DFT results

compound, symmetry, system, method, result
Pd2Ni(001) slab, I4/mmm, 10.9 Å slab, WC, average DOS within approximately ±0.2 eV of the Fermi level 1.483 states/eV per atom; spin polarisation near the Fermi level -67.63 %; maximum spin magnetic moment on a single atom 0.900 Bohr magnetons
CaY2Ru, -, "(110) thin film, around 10 Å in thickness, indices relative to the ordered structure's axes", r2SCAN, average DOS within approximately ±0.2 eV of the Fermi level 0.882 states/eV per atom